Computed values

r2SCAN meta-GGA gives VMo₂C₂ (No. 166) a mass per unit volume of 8.04 g cm⁻³, an energy above the convex hull of competing phases of 78 meV/atom, a cohesive energy of the solid of 6.48 eV per atom and a density of states at the Fermi energy of 0.50 per eV per atom. DFT (PBE) predicts that Tl₂Sr₂Se₃ (No. 166) has a mass per unit volume of 5.88 g cm⁻³, an energy above the convex hull of competing phases of -3 meV/atom and a cohesive energy of the solid of 3.50 eV per atom. r²SCAN+rVV10 predicts that Cs₂Se (No. 43) has a mass per unit volume of 4.15 g cm⁻³, an energy above the convex hull of competing phases of 78 meV/atom and a cohesive energy of the solid of 2.66 eV per atom. In the lab, Cs2Se (phase not stated) shows a density of 4.39 g/cm³ (pycnometric) and a cohesive energy of 2.85 eV per atom (heats of formation). r2SCAN meta-GGA gives V₂CN (No. 123) a mass per unit volume of 5.98 g cm⁻³, an energy above the convex hull of competing phases of 116 meV/atom, a cohesive energy of the solid of 6.30 eV per atom and a density of states at the Fermi energy of 0.61 per eV per atom. r²SCAN+U+rVV10 predicts that K3LiNiCl6 (R-3m) has a mass per unit volume of 2.31 g cm⁻³ and an energy above the convex hull of competing phases of 48 meV/atom. r²SCAN+rVV10 predicts that Cs₂Zr(PO₄)₂ (No. 164) has a mass per unit volume of 3.78 g cm⁻³, an energy above the convex hull of competing phases of -31 meV/atom and a cohesive energy of the solid of 5.74 eV per atom. r²SCAN+U predicts that SrMn(PO₄)₂ (No. 12) has a mass per unit volume of 3.76 g cm⁻³ and an energy above the convex hull of competing phases of -14 meV/atom. r²SCAN+U predicts that CoNbO₄ (No. 12) has a mass per unit volume of 5.08 g cm⁻³ and an energy above the convex hull of competing phases of 48 meV/atom.